Calculated properties

Within HSE06 hybrid DFT, Fe on Si's site in β-Si3N4 (P63/m) (charge -2, spin 2, about Cs symmetry, nucleus: N with 2 Si at 1.66 Å and 1 Fe at 1.97 Å, 1.97 Å from the atom with the most spin) is found to have an isotropic ¹⁴N hyperfine coupling a of 3.03 MHz, an axial ¹⁴N hyperfine coupling b (A∥ = a + 2b) of 0.54 MHz, a net spin on the atom (in its Voronoi cell) of 0.067 electrons, a net s spin on the atom (in its PAW sphere) of 0.004 electrons and a net p spin on the atom (in its PAW sphere) of 0.024 electrons.